Simulation summary

compound & system & functional & remark & result \\
\hline
adsorbed CF$_{3}$COOH on a-Si$_{2}$N$_{2}$O with coverages of 1.7 nm⁻² NH$_{2}$, 3.4 nm⁻² OH and 3.4 nm⁻² NH & coverage 0.85 per nm², intact & RPBE-D3//r²SCAN+rVV10 & not checked against measurements; one small patch, and a learned potential made the glass; the surface is metastable, as it has a lower form; at best metastable, as a reacted form is lower in r2SCAN+rVV10 & adsorption energy (negative if bound) -0.77 eV \\
substitutional F at the O site in amorphous In$_{2}$O$_{3}$ & at an O site originally bonded to In at 2.12 Å, In at 2.12 Å, In at 2.18 Å, In at 2.25 Å & HSE06 & a learned potential made the glass; not checked against measurements; one site in one model; the ion has left its site, so it's more like an interstitial near a neutral vacancy & transition level below conduction band (+1/-1) -1.45 eV \\
bare (010) surface of NiSi (space group Pnma, b < a and b < c) & surface Ni atom (bonded to 4 Si, and to C and Ga of the adsorbate; 0.4 Å above the adsorbate-free surface's top heavy atom) beside intact adsorbed GaEt3, coverage 0.89 per nm² & RPBE ΔSCF on r²SCAN+rVV10 geometries & its lab check passed, but had no case like this; the thin slab distorts; the surface is metastable, as it has a lower form; partly dissociated, with a bond stretched by over 18%; at best metastable, as a reacted form is lower & core-level Ni 2p3/2 binding-energy shift (relative to the substrate's own line) -0.52 eV \\
gas-phase reaction Si(nPr)(OMe)3 + NH3 → Si(NH2)(OMe)3 + C3H8 & - & CCSD(T)//PBE0-D3(BJ) & not checked against measurements; the barrier from the reactants' complex may be much higher & activation enthalpy at 298 K (one step, from separated reactants) 212.1 kJ/mol \\
amorphous 4:1:1 indium-gallium-zinc oxide & O atom (bonded to 4 In; 2.82 Å from the defect) at an O vacancy (charge +2; the missing O was bonded to 3 In and 1 Ga; nearest metals In at 2.2 Å, Ga at 2.2 Å, In at 2.4 Å, In at 2.7 Å and Zn at 3.0 Å) & HSE06 on r²SCAN geometries & such values missed their lab check; a learned potential made the glass; includes a lasting rearrangement of the glass & quadrupole coupling C_Q of ¹⁷O 4.11 MHz \\
bare Ru(0001) & reaction RuO4 → RuO4* (between the inhibitors) at a full inhibitor layer of butanal (bound by butanal → C4H7O* + ½ H2; 3.8 per nm²), 1.57 nm² cell & r²SCAN+rVV10 & not checked against measurements; the adsorbed precursor is ionized, so this holds only at about one per cell; the inhibitors move aside, over an unknown barrier; the top may be a constrained point on the way into the layer & activation barrier (from the adsorbed state) 0.50 eV \\
gaseous Mo(CF3)F5 & name: pentafluoro(trifluoromethyl)molybdenum & ωB97X-D3(BJ) & - & Hirshfeld charge on the Mo atom 1.05 e; Hirshfeld charge on the trifluoromethyl ligand -0.08 e; least positive Hirshfeld charge on one lone F on the central Mo -0.19 e; most positive Hirshfeld charge on one lone F on the central Mo -0.17 e \\
hydrolysis of the Sc–O bond in the Sc$_{2}$O$_{3}$ cluster model ScF$_{2}$(H$_{2}$O)-OSc(OH)$_{2}$(H$_{2}$O) by H2O in aqueous solution & 3 further explicit waters, in pure water, hydrolysis & ωB97M-V/C-PCM//B3LYP-D4 & this method missed its lab check; the change with temperature is unreliable; the metal has fewer neighbors than in many solids, so may react far more easily than its film; the metal may hold too few waters; ωB97M-V's barriers on metals are below measured ones; forms with a further bridge, which can be much lower, were left out & log10 of the Eyring rate per bond in s⁻¹ (80 °C, in pure water) 3.8; log10 of the Eyring rate per bond in s⁻¹ (160 °C, in pure water) 5.3 \\
individual Cu adatom on Ir(111) in the presence of 0.25 ML of coadsorbed Cl & - & r²SCAN+rVV10 & this method missed its lab check on metal adatoms; the adatom is metastable, as it's lower once it enters or rearranges the surface; the slab's magnetism may be an artefact; the added element's arrangement is assumed & adsorption energy from the free atom (negative if bound) -4.238 eV \\
amorphous InGaZnO4 (cooled at 3 K/ps) & Ga atom (bonded to 4 O; 3.46 Å from the defect) at interstitial H (charge +1; as a hydroxyl; nearest metals In at 2.5 Å, In at 2.7 Å, In at 2.7 Å, Zn at 2.7 Å and Ga at 2.7 Å) & LAK on r²SCAN geometries & such values missed their lab check; a learned potential made the glass & quadrupole coupling C_Q of ⁷¹Ga 9.3 MHz \\
wurtzite Al0.67Sc0.33N with B on 8.33% of the cation sites & stress-free, one quasi-random Al28Sc16B4N48 cell & r²SCAN & the same calculation in HSE06 missed its lab check & computed band gap (counting any defect levels) 2.79 eV \\
a (001) superlattice of perovskite SrTiO3 and BaZrO3 & 1 and 1 cation planes in turn, stress-free & LDA & not checked against measurements & energy relative to 0.5 perovskite SrTiO3 + 0.5 perovskite BaZrO3 137.6 meV per formula unit \\
2H-AlN & $\mathrm{H_{i}}$-$\mathrm{N_{i}}$ complex, charge 0, C1 symmetry, atom: the defect's H, with 1 N as neighbours & r²SCAN & - & on-site force constant (stiffest axis, with all other atoms held) 37.7 eV/Å²; on-site force constant (middle axis, with all other atoms held) 7.66 eV/Å²; on-site force constant (softest axis, with all other atoms held) 3.24 eV/Å²; harmonic zero-point energy with H less that with D 98 meV \\
tetragonal (P42/nmc) HfO$_{2}$:Er with Er at a cation-site fraction of 6.25% and compensating V_O at an O-site fraction of 1.56% & clamped to the polar phase's (111) plane at 0% biaxial strain, in its own lowest orientation, one quasi-random Hf30Er2O63 cell & r²SCAN+rVV10 & the tetragonal cell is distorted, and is tetragonal only on average & volume per cation site 33.28 Å³; mean in-plane stress (positive if tensile) 0.5 GPa \\
amorphous In-Ga-Zn oxide (In:Ga:Zn = 1:1:4) & Zn atom (bonded to 4 O; 2.42 Å from the defect) at an O vacancy holding two H (charge 0; as two H on metals; the missing O was bonded to 1 In and 3 Zn; nearest metals Zn at 1.9 Å, Zn at 2.1 Å, Zn at 2.3 Å, In at 2.6 Å and Zn at 3.1 Å) & r²SCAN & not checked against measurements; a learned potential made the glass; with the core hole its sign may differ & initial-state Zn 1s binding-energy shift (relative to its element's mean in the defect-free film) -0.14 eV; initial-state Zn 1s binding-energy shift (relative to the same atom without the defect) 0.11 eV \\
alpha-quartz SiO$_{2}$ & $\mathrm{C_{Si}}$-$\mathrm{Ge_{Si}}$ complex, charge 0, C1 symmetry, local vibrational mode: the 5th highest of 5, in a phonon gap & r²SCAN & its lab check passed, but had no case like this; may lie within the host's longitudinal optical band & isotope shift of the harmonic wavenumber (¹³C in place of ¹²C at the defect's C) -6.2 cm-1 \\
gas-phase reaction SbH2(iBu) → SbH3 + Me2C=CH2 & - & ωB97M-V//PBE0-D3(BJ) & not checked against measurements & reaction enthalpy at 298 K 79.7 kJ/mol; Gibbs energy of reaction at 298 K and 1 bar 36 kJ/mol; Gibbs energy of reaction at 500 K and 1 bar 5 kJ/mol; Gibbs energy of reaction at 700 K and 1 bar -25 kJ/mol \\
F-terminated m-HfO$_{2}$($\bar{1}$11) (18.3 F nm⁻²) & ligand transfer F* + BBr3 → Br* + BFBr2, which hands Br to a top Hf atom (originally bonded to 5 F and 3 O), 1.31 nm² cell & ωB97M-V//r²SCAN+rVV10 & not checked against measurements; a surface atom is also pulled from its site; the starting site has a lower form; the surface is metastable, as it has a lower form & reaction energy (from the separated reactants to the adsorbed products, before desorption) -0.21 eV \\
amorphous 1:2:1 indium-gallium-zinc oxide & O atom (bonded to 1 In and 2 Ga; 3.94 Å from the defect) at an O vacancy holding two H (charge 0; as two H on metals; the missing O was bonded to 1 In, 2 Ga and 1 Zn; nearest metals Zn at 1.9 Å, Ga at 2.0 Å, In at 2.2 Å, Ga at 3.0 Å and Ga at 3.2 Å) & LAK on r²SCAN geometries & such values missed their lab check; a learned potential made the glass; includes a lasting rearrangement of the glass & quadrupole coupling C_Q of ¹⁷O 4.94 MHz \\
one Cr atom on free-standing pristine hexagonal bilayer SiO2 & where it lands & r²SCAN+rVV10 & - & Bader charge of Cr 0.09 e; Hirshfeld moment of Cr 5.76 μB; net spin moment 6 μB; shortest Cr-O distance 3.50 Å; shortest Cr-Si distance 4.17 Å \\
gas-phase reaction CH3C(O)CHO → CH3CO + HCO & - & a collision-limit estimate on PBE0-D3(BJ) with Lindemann falloff & not checked against measurements & log10 of an upper bound on the rate constant in s⁻¹ (300 °C, in 100 Pa of N2) -8.8 \\
gaseous Ta(NtBu)(NEt2)3 & name: (tert-butylimido)tris(diethylamido)tantalum (TBTDET) & B2GP-PLYP-D3(BJ)//ωB97X-D3(BJ) & not checked against measurements; the ion is at best metastable & adiabatic electron affinity -0.55 eV; anion vertical detachment energy 0.44 eV \\
gas-phase reaction SiH2Cl2 → SiH2Cl + Cl & - & optB88-vdW//PBE0-D3(BJ) & not checked against measurements & reaction enthalpy at 298 K 442.5 kJ/mol \\
diamond cubic Si & $\mathrm{Sc_{Si}}$, charge -1 & r²SCAN & its structure depends on the supercell's size & on-site force constant of Sc (softest direction) 9.5 eV/Å²; on-site force constant of Sc (intermediate direction) 10.2 eV/Å²; on-site force constant of Sc (stiffest direction) 10.2 eV/Å² \\